C16H10BrNO2 (P-1) by r²SCAN+rVV10 shifted to the HSE06 gap => n (λ = 589 nm, E at 18° to a) 1.84, principal refractive index at 589 nm (axis inclined 8° to c) 1.85, index of refraction at 589 nm along a principal axis tilted 32° from b 2.02
HfGeCl6 (P-31c) by r²SCAN+rVV10 shifted to the HSE06 gap => refractive index for 589 nm light polarised normal to the c axis 2.14, c-axis refractive index at 589 nm 1.98
CuFe2O4 (P4122) by r²SCAN+U shifted to the HSE06 gap => refractive index for 589 nm light polarised normal to the c axis 2.27, c-axis refractive index at 589 nm 2.11
Tl3MnSb2S6 (P-1) by r²SCAN shifted to the HSE06 gap => principal refractive index at 589 nm (axis inclined 22° to c) 3.81, n (λ = 589 nm, E at 11° to a) 4.30, index of refraction at 589 nm along a principal axis tilted 43° from b 4.41